DFT results

| crystal | space group | case | method | remark | result |
|---|---|---|---|---|---|
| gas-phase ion-pair formation e⁻ + Ni(CO)2(SMe2) → Ni(CO)2⁻ + Me2S⁺ + e⁻ | - | - | ωB97M-V//ωB97X-D3(BJ) | not checked against measurements; the double hybrid and the other functionals disagree | thermochemical threshold energy at 0 K 9.17 eV |
| amorphous mixed oxide of indium, gallium and zinc in the atomic proportions 4:2:3 | - | Zn atom (bonded to 5 O; to 4 O without the defect; 2.58 Å from the defect) at interstitial H (charge -1; as a hydroxyl; nearest metals Zn at 2.3 Å, Ga at 2.5 Å, Zn at 2.6 Å, In at 2.8 Å and Zn at 2.9 Å) | LAK on r2SCAN geometries | such values missed their lab check; a learned potential made the glass; it may ionize in a larger cell; metals trap two of the electrons, and in HSE06 such forms are almost never as stable as charge +1; includes a lasting rearrangement of the glass | quadrupole coupling C_Q of ⁶⁷Zn 9.6 MHz |
| the gas-phase dissociative electron attachment e⁻ + IrCp(CO) → Ir(CO) + Cp⁻ | - | - | B2GP-PLYP-D3(BJ)//ωB97X-D3(BJ) | not checked against measurements; a ground state's spin is unsure | thermochemical threshold energy at 0 K 1.41 eV |
| the aqueous equilibrium [MoOF2(OH)(H2O)2] + HF ⇌ [MoOF3(H2O)2] + H2O | - | - | r2SCAN-D4/SMD//B3LYP-D4 with no outer waters | not checked against measurements, and ωB97M-V/SMD's mean absolute error on binding constants is 8.1 log units; a structure keeps a stray imaginary mode | log10 of the equilibrium constant at 25 °C 7.2 |
| alpha-alumina | - | Mo-on-Al substitution (MoAl), charge +3, atom: O with 1 Mo at 1.83 Å and 3 Al at 1.94 to 2.15 Å, 1.8 Å from the defect | r2SCAN | - | Bader charge of O (ground state) -1.27 e; change in the Bader charge of O (from the perfect crystal) 0.40 e |
| gas-phase reaction InMe2(dmp) + H2O → InMe2(OH) + NMe2Pr | - | dmp: 3-dimethylaminopropyl | transition-state theory on PBE0-D3(BJ) | not checked against measurements; the barrier from the reactants' complex may be much higher | log10 of the rate per molecule in s⁻¹ under 100 Pa of the co-reactant (200 °C) -5.5; log10 of the rate per molecule in s⁻¹ under 100 Pa of the co-reactant (300 °C) -4.1; log10 of the rate per molecule in s⁻¹ under 100 Pa of the co-reactant (400 °C) -3.1 |
| dried amorphous SiO2, with strained, exposed Si and 1.4 free OH per nm² | - | reaction BCl3 → BCl2* + Cl* (opening one of the surface's Si-O bonds), 1.45 nm² cell, gas at 10 Pa | transition-state theory on optB88-vdW//r2SCAN+rVV10 | r2SCAN+rVV10 missed its lab check on sticking probabilities; one patch of a glass that a learned potential made; the slab has a lower form | Arrhenius activation energy of the reaction from the adsorbed state (250 °C) 0.25 eV; log10 of the rate constant of the reaction from the adsorbed state in s⁻¹ (250 °C) 11.0; log10 of the reverse rate constant in s⁻¹ (250 °C) -1.0; log10 of the forward rate per site in s⁻¹, ignoring the reverse reaction (250 °C) 3.2 |
| beta-Ga2O3 | C2/m | As on O's site, charge +2, spin 1/2, on the O site with 3 Ga at a mean 1.91 Å, about C1 symmetry, nucleus: Ga with 4 O at 1.82 to 1.89 Å, 3.06 Å from the atom with the most spin | PBEsol on HSE06 geometries | this charge is never the stable one; the isotropic part lacks core polarization | isotropic ⁶⁹Ga hyperfine coupling a -16.3 MHz; axial ⁶⁹Ga hyperfine coupling b (A∥ = a + 2b) 0.72 MHz |
| 4H-silicon carbide | - | Al-on-Si substitution complexed with an interstitial H atom (Al_Si–H_i), 4H polytype, charge state 0, point group Cs | PBEsol at r2SCAN's lattice | - | bond length H-C (at the defect) 1.126 Å; bond length Al-H (at the defect) 1.725 Å |
| gas-phase reaction Ti(CH3CH(CH3)O)4 → TiH(CH3CH(CH3)O)3 + CH3C(CH3)O | - | - | transition-state theory on r2SCAN-D4//PBE0-D3(BJ) with Lindemann falloff | the same calculation in ωB97M-V missed its lab check on main-group rates; the saddle lies below the separated products | log10 of the rate constant in s⁻¹ (300 °C, in 100 Pa of N2) -3.8 |
| InGaZnO4 in the amorphous phase | - | Ga atom (bonded to 4 O; 3.61 Å from the defect) at interstitial H (charge -1; as a hydroxyl; nearest metals Ga at 2.5 Å, In at 2.7 Å, In at 2.9 Å, In at 2.9 Å and Zn at 3.0 Å) | r2SCAN | such values missed their lab check; a learned potential made the glass; it may ionize in a larger cell; metals trap two of the electrons, and in HSE06 such forms are almost never as stable as charge +1; includes a lasting rearrangement of the glass | quadrupole coupling C_Q of ⁷¹Ga 25.5 MHz; field-gradient asymmetry η 0.80 |
| monoclinic zirconia | P21/c, monoclinic | Si-on-Zr substitution (SiZr), charge +1, spin 1/2, about C1 symmetry, nucleus: Zr with 7 O at 2.04 to 2.30 Å, 3.51 Å from the atom with the most spin | PBEsol on HSE06 geometries | - | quadrupole coupling eQVzz/h of ⁹¹Zr -25.1 MHz; net spin on the atom (in its Voronoi cell) -0.001 electrons |
| silver adatom on free-standing single-layer 1T-SnS2 | - | - | r2SCAN+rVV10 + SOC | depends on the cell's size; a carrier spreads over the cell; such values missed their lab check | transition level above valence band (+1/0) 1.48 eV; transition level below conduction band (+1/0) 0.48 eV; transition level relative to the vacuum level (+1/0) -5.63 eV |
| CH2CCHCCH* + O* -> CHCCHCCH* + OH* on Mo (321) | - | - | RPBE//rev-vdW-DF2 | - | activation barrier from the separately adsorbed reactants 1.13 eV |
| post-reaction complex of the ligand exchange Al(CH3)2Cl + Si2H6 → AlH(CH3)Cl + CH3SiH2SiH3 in the gas phase | - | S = 0 | r2SCAN-D4//ωB97X-D3(BJ) | not checked against measurements | enthalpy at 298 K relative to the separated reactants -20.2 kJ/mol |
| breakup of free BH3(AsH3)⁺ into the AsH3⁺ fragment ion and its neutral partner BH3 | - | - | ωB97M-V//ωB97X-D3(BJ) | not checked against measurements | dissociation energy at 0 K 0.80 eV |
| 2H-molybdenum diselenide | P63/mmc, hexagonal | Al-on-Mo substitution (AlMo), μi = μi(pure element) for every species | rev-vdW-DF2 with HSE06 band edges | not checked against measurements | formation energy with Fermi level in mid gap 2.45 eV; most stable charge with Fermi level in mid gap -1 e |
| iodine transfer from adsorbed SiI2OC(CH3)(CHC(CH3)(O)) to the Ru/Si-terminated (110) surface of CsCl-structured RuSi (forming SiIOC(CH3)(CHC(CH3)(O))* + I*) | - | - | r2SCAN+rVV10//rev-vdW-DF2 | the same calculation in rev-vdW-DF2 missed its lab check | activation barrier from the adsorbed reactant 0.34 eV |
| gas-phase dissociative electron attachment e⁻ + Cu(allyl)2 → Cu(allyl) + allyl⁻ | - | - | PBE0-D3(BJ)//ωB97X-D3(BJ) | not checked against measurements | thermochemical threshold energy at 0 K 1.09 eV |
| copper | Fm-3m, cubic | complex of an interstitial H atom and a substitutional S_Cu defect, 108-site supercell, pair separation 3.19 Å, 3 common host neighbors, H coordinated by 6 Cu | r2SCAN | - | displacement of S off the lattice site 0.15 Å |
| clean W(110) surface | - | reaction MoOCl4 → MoOCl3* + Cl* at a full inhibitor layer of 3-hexyne (bound by hexyne → C6H9* + ½ H2; 3.4 per nm²), supercell area 1.48 nm², p_gas = 10 Pa | transition-state theory on r2SCAN+rVV10 | not checked against measurements; a product has no bond to the surface, and might desorb; each molecule is taken to wait as the bound ion; its electronic state is in doubt; the adsorbed precursor is ionized, so this holds only at about one per cell; the product can fall back, so it assumes a further step that takes 1 s; with estimated vibrations | log10 of the net rate per site in s⁻¹, ignoring competing reactions (250 °C) -3.0; log10 of the net rate per site in s⁻¹, ignoring competing reactions (400 °C) -3.2; log10 of the net rate per site in s⁻¹, ignoring competing reactions (550 °C) -5.1 |
| vacancy on the O sublattice at the 180° ferroelectric domain wall on (010) in polar orthorhombic (Pca2₁) Hf0.5Zr0.5O2 | - | with the tetragonal pattern kept and the polar layers in register, cations ordered in planes that alternate along c, at +1% biaxial strain across the polar axis, charge +2, defect at (0.25, 0.75, 0.25) of the non-polar parent's cell, 3-fold O site, one defect per 53 Å² of wall, wall moving with oxygen staying in its cation tetrahedron | PBEsol on r2SCAN+rVV10 geometries | not checked against measurements; the periodic cell distorts the wall's potential step; the wall slides freely from some places; uncorrected for its images' field, which can attract the wall | highest overall climb for the wall to pass the defect (easier direction) 0.664 eV; highest overall climb for the wall to pass the defect (harder direction) 0.671 eV |
| reaction Ru(C6H6)* → Ru(cyclo[CCHCHCHCHCH])* + H* on Ru(0001) | - | - | r2SCAN+rVV10//rev-vdW-DF2 | the same calculation in rev-vdW-DF2 missed its lab check | activation barrier from the adsorbed reactant 1.17 eV |
| an O vacancy holding one H in amorphous In-Ga oxide (In:Ga = 1:5) | - | mean over 12 sites with 3 Ga around the site | HSE06 | a learned potential made the glass; not checked against measurements; leaves out levels buried in the valence band; some of its traps are shallow in r2SCAN, and may ionise in a larger cell | filled Kohn-Sham defect level relative to the conduction band minimum (charge -1) -1.54 eV |